Computed values

With r2SCAN, we obtain for Hf substituting for Sc (site 3 of 3) in Sc5Pt4Sn (P4/mmm) (1 in 20) a substitution energy of 0.81 eV.
Calculations on titanium-site vanadium in ferric titanate (C2/c, no. 15) (1 of 4 replaced) with TM (remark: doubtful: it includes the strain energy of another functional's geometry) yield a substitution energy of 2.07 eV.